Calculations on the (Sc_{Si}–V_{C}) defect complex in 4H-silicon carbide (4H polytype, charge -1, on the C site with 4 Si at 1.88 to 1.90 Å and the Si site with 4 C at 1.88 to 1.89 Å) with r2SCAN (remark: such values missed their lab check; the ground state's spin is unsure; the frozen core may make Si's shifts 10 to 20% too large) yield a ΔEB(Si 2p) w.r.t. perfect bulk (initial-state approx., 1 atom, 2.2 Å from defect center) of -1.16 eV, an initial-state Si 2p core-level binding-energy shift relative to the perfect crystal, averaged over 2 atoms 2.3 Å from the defect center of -0.07 eV, an initial-state ΔEB(Si 2p) w.r.t. perfect crystal (avg. of 2 atoms at r = 3.3 Å from defect center, lower-valued of 2 site types at this r) of -0.54 eV, an average initial-state Si 2p core-level shift (CLS, binding-energy scale) from pristine bulk for 2 atoms in the shell 3.3 Å from the defect center, higher in value of the shell's 2 environments of -0.47 eV, a ΔEB(Si 2p) w.r.t. perfect bulk (initial-state approx., 1 atom, 3.4 Å from defect center) of -0.51 eV and a ΔEB(Si 2p) w.r.t. perfect bulk (initial-state approx., 1 atom, 4.0 Å from defect center) of -0.52 eV.